First-principles data

When the ligand transfer F* + Si(CH3)4 → CH3* + SiF(CH3)3, which hands CH3 to a top Sc atom (originally bonded to 5 F) on 5-fold site on the ScF3(100) surface (1.62 nm² supercell) is calculated with r2SCAN+rVV10 (remark: the product has a lower form), the product-state length of the new C-Sc bond is 2.17 Å.